A neutral Nb vacancy (site 2 of 4) in HfTaNb4N6 [Amm2] (24-atom cell, from the pure elements) was studied in DFT-r2SCAN (remark: doubtful: it includes the strain energy of another functional's geometry), where its formation energy E_f equals 1.5 eV.
A neutral iridium vacancy (V_Ir) in Al2Ir [P4/mmm, #123] (24-atom cell, Ir-rich growth conditions) was studied in SevenNet-0 (machine-learned potential), where its formation energy E_f equals 2.2 eV.
A neutral selenium-on-bismuth antisite (Se_Bi) (site 1 of 6) in Bi6TeSe5 [P3m1, #156] (36-atom supercell, referenced to the pure elements) was studied in PET-OMAD-S+D3(BJ) (machine-learned potential), where its formation energy E_f equals -0.4 eV.
A neutral phosphorus vacancy (V_P) (next to 4 Al) in ordered Ga0.2Al0.8P [I-4, #82] (30-atom supercell, referenced to the pure elements) was studied in DFT-PBE, where its formation energy E_f equals 4.3 eV.
A neutral potassium vacancy (V_K) (15-fold site) in K5Te3 [I4/m, #87] (32-atom cell, K-rich growth conditions) was studied in SevenNet-l3i5 (machine-learned potential), where its formation energy E_f equals 1.7 eV.
Within DFT-PBEsol, a neutral interstitial hydrogen atom (H_i) in ordered Ga0.5Al1.5O3 [R3, #146] (40-atom supercell, referenced to the pure elements) is found to have a formation energy E_f of 3.8 eV.
Within DFT-PBE, a neutral niobium-on-zirconium antisite (Nb_Zr) in ZrNbC2 [R-3m, #166] (28-atom supercell, referenced to the pure elements) is found to have a formation energy E_f of 0.8 eV.
Within DFT-r2SCAN, a neutral niobium vacancy (V_Nb) (site 2 of 2) in Ti4Nb3Al9 [P4/mmm, #123] (32-atom supercell, referenced to the pure elements) is found to have a formation energy E_f of 2.0 eV.
Within SevenNet-l3i5 (machine-learned potential), a neutral scandium vacancy (V_Sc) in ScInO3 [R-3, #148] (40-atom supercell, referenced to the pure elements) is found to have a formation energy E_f of 12.1 eV.
A neutral selenium vacancy (V_Se) (next to 3 Pt) in ZrPtS2Se2 [P3m1, #156] (24-atom supercell, referenced to the pure elements) was studied in rev-vdW-DF2, where its formation energy E_f equals 2.1 eV.
Within WC, a neutral arsenic-on-mercury antisite (As_Hg) in HgZn4As3 [P4/mmm, #123] (32-atom supercell, referenced to the pure elements) (remark: doubtful: it includes the strain energy of another functional's geometry) is found to have a formation energy E_f of 0.8 eV.
A neutral nitrogen vacancy (V_N) in Ti4C3N [R-3m, #166] (32-atom supercell, referenced to the pure elements) was studied in DFT-r2SCAN (remark: doubtful: it includes the strain energy of another functional's geometry), where its formation energy E_f equals 3.2 eV.
A neutral rubidium vacancy (V_Rb) in CsRbZrCl6 [F-43m, #216] (36-atom supercell, referenced to the pure elements) was studied in PET-OMat-S (machine-learned potential), where its formation energy E_f equals 3.7 eV.
Within DFT-PBE, a neutral oxygen vacancy (V_O) (next to 1 Re and 1 W) in WReO6 [P4/mmm, #123] (32-atom supercell, referenced to the pure elements) (remark: doubtful: it includes the strain energy of another functional's geometry) is found to have a formation energy E_f of 4.0 eV.
A neutral barium vacancy (V_Ba) (site 1 of 2) in Ba2SrTi3O9 [Pm, #6] (30-atom supercell, referenced to the pure elements) was studied in r²SCAN+D3(BJ)-ATM (remark: doubtful: it includes the strain energy of another functional's geometry), where its formation energy E_f equals 10.0 eV.
A neutral palladium vacancy (V_Pd) in IrPt2PdSi4 [Pm, #6] (+2% biaxial strain in the (001) plane of the ordered structure, 32-atom supercell, referenced to the pure elements) was studied in DFT-PBE, where its formation energy E_f equals 2.2 eV.
A neutral yttrium vacancy (V_Y) in YAuCu4 [F-43m, #216] (24-atom supercell, referenced to the pure elements) was studied in SevenNet-l3i5 (machine-learned potential), where its formation energy E_f equals 3.3 eV.
A neutral tantalum vacancy (V_Ta) in AgTaS3 [Cmcm, #63] (30-atom supercell, referenced to the pure elements) was studied in DFT-PBEsol, where its formation energy E_f equals 5.7 eV.
A neutral rhodium vacancy (V_Rh) (site 1 of 3) in RuRhAl2 [Pm, #6] (24-atom supercell, referenced to the pure elements) was studied in PET-MAD-S 1.6 (machine-learned potential), where its formation energy E_f equals 2.8 eV.
A neutral oxygen vacancy (V_O) (site 3 of 5) in BiSbAs2O10 [P-1, #2] (28-atom supercell, referenced to the pure elements) was studied in DFT-PBEsol, where its formation energy E_f equals 0.4 eV.
A neutral Cu interstitial in AlAs [I-4m2] (under +1.5% of biaxial strain in the (001) plane, 32-atom cell, As-rich) was studied in PW91 (remark: doubtful: it includes the strain energy of another functional's geometry), where its formation energy E_f equals 2.0 eV.
Within DFT (LDA), a neutral Ni vacancy in 1T-NiTe2 [P-3m1] (27-atom cell, Te-rich) is found to have a formation energy E_f of 0.5 eV.
Within PET-OMat-S (machine-learned potential), a neutral hafnium vacancy (V_Hf) (site 1 of 2) in HfC [P6_3mc, #186] (32-atom cell, C-rich growth conditions) (remark: doubtful: it relaxed to a cell whose proportions differ from the given one's by over 8%) is found to have a formation energy E_f of 7.3 eV.
Within PET-OMAD-S (machine-learned potential), a neutral Ti-on-Zr antisite in HfZrTiN3 [P3m1] (under +1.5% of biaxial strain in the (0001) plane, 24-atom cell, from the pure elements) is found to have a formation energy E_f of 0.3 eV.